Calculated properties

IrAsS [Pca2₁] (at 300 K) was studied in r2SCAN, where its frequency below which heat is carried in 100 nm grains (50%) equals 98 cm-1 and its frequency below which heat is carried in 100 nm grains (90%) equals 162 cm-1. FeSi-type OsSi was studied in HSE06 with spin–orbit coupling, where its undoped carriers of each sign (600 K) equals 2.2e+17 per cm³ and its undoped carriers of each sign (900 K) equals 5e+18 per cm³.